Simulation summary

a (1 1 1)-oriented Co<sub>19</sub>Si<sub>8</sub>B<sub>4</sub> surface (C2, monoclinic) was studied in DFT (r2SCAN), where its surface formation energy equals 2.36 J/m².
Within DFT (r2SCAN), a (0 0 1)-oriented Hf<sub>15</sub>PdC<sub>8</sub>N<sub>8</sub> surface (P1, triclinic) is found to have a surface formation energy of 2.04 J/m².
The (0001) surface of Cs6PdSn2 (R-3m) was studied in DFT (r2SCAN), where its surface formation energy equals 0.13 J/m².
Within DFT (r2SCAN), the (101) surface of Ca3GaAs3 (Pnma) is found to have a surface formation energy of 0.67 J/m².
The (0 1 0) surface of triclinic SnHgAg2Te2Se2 (P1) was studied in r2SCAN+rVV10, where its surface formation energy equals 0.36 J/m².
Within DFT (r2SCAN), the (015) surface of FeIr2 (Immm) is found to have a surface formation energy of 2.36 J/m².
Within DFT-PBEsol, the (10-10) surface of CaAcIn (P63/mmc) is found to have a surface formation energy of 0.87 J/m².
Within DFT (r2SCAN), a (2 1 0)-oriented YIrSi surface (P2<sub>1</sub>3, cubic) is found to have a surface formation energy of 1.71 J/m².
Within DFT (r2SCAN), a (4 1 1)-oriented Pb<sub>15</sub>ZnTe<sub>16</sub> surface (Im-3m, cubic) (remark: perhaps lowered by a distortion) is found to have a surface formation energy of 0.24 J/m².
a (11-23)-oriented Na<sub>2</sub>Pb<sub>2</sub>S<sub>3</sub> surface (P-3m1, trigonal) was studied in r2SCAN+rVV10, where its surface formation energy equals 0.27 J/m².
The (311) surface of spinel CdFe2O4 (Fd-3m) was studied in r2SCAN+U, where its surface formation energy equals 1.25 J/m².
Within DFT (r2SCAN), a (1 1 0)-oriented LaPd<sub>2</sub>O<sub>4</sub> surface (I4<sub>1</sub>/a, tetragonal) is found to have a surface formation energy of 1.41 J/m².